Simulation summary

Task: estimate the DFT (PBEsol) result for Al4SiC4 (space group P63mc) (+1.5% uniaxial strain along [11-20]).
Answer: lowest optical-branch frequency at the BZ center (negative for an imaginary mode) 80.38 1/cm, direction-averaged optical dielectric constant 7.984 and long-wavelength refractive index n∞ averaged over polarisation directions 2.825

Q: What does r2SCAN meta-GGA give for Ga5N4As (space group No. 44)?
A: The lowest optical-branch frequency at the BZ center (negative for an imaginary mode) is 84.06 1/cm.